According to PBEsol on HSE06 geometries, a Si vacancy (charge -1; spin moment 1 μB; 8.9 Å into the Si0.75Ge0.25 from the interface; nearest its centre are Si at 1.5 Å, Si at 2.0 Å and Si at 2.1 Å) in a stack of SiO2/strained-Si0.75Ge0.25(001) (in-plane lattice constant of Si) (remark: atoms' shifts narrowly missed their lab check; one small model of the interface; the alloy is an ordered stand-in) has a defect-induced Si 2p BE shift without final-state effects (one atom 3.9 Å from the defect center, 3rd highest signed value of the 3 site types there) of -0.41 eV, an initial-state ΔBE(Si 2p) due to the defect (single atom, 2nd highest ΔBE of 3 site types 3.9 Å from defect center) of -0.32 eV, a defect-induced Si 2p XPS binding energy shift in the initial-state approximation for the one atom of the highest-valued of 3 types located 3.9 Å from the center of the defect of -0.20 eV, a defect-induced initial-state ΔE_B(Ge 2p) for one atom at a distance of 3.9 Å from the defect center of -0.30 eV and a defect-induced initial-state ΔE_B(Si 2p) for one atom at a distance of 4.4 Å from the defect center of -0.26 eV. At the r2SCAN with HSE06 band edges level, a vanadium dopant on a Ti site in lead zirconate titanate 50/50 [R3m] (remark: a further charge may be stable; this method missed its lab check) shows a maximum stable charge state, q_max of 1 e and a lowest charge state that is stable of -2 e.